Calculated properties

When lithium gallium selenide (No. 115) is calculated with DFT (PBEsol) (remark: doubtful), the low-frequency dielectric constant is 9. We ran rMS-RPBEl on the Y-Pt-Al compound YPt2Al (No. 194) (remark: doubtful: it includes the strain energy of another functional's geometry) and found that its formation energy per atom is -1.2 eV atom⁻¹. When Ca2SrSn2O7 (calcium strontium tin oxide) (No. 139) is calculated with DFT (r2SCAN), the calculated lowest direct bandgap is 3.443 eV. We ran DFT (PBEsol) on AuGeSb (No. 156) and found that its N(E) within ~0.4 eV of EF is 0.444 states/eV per atom and its maximum phonon frequency at Γ (simulation cell) is 147.9 1/cm.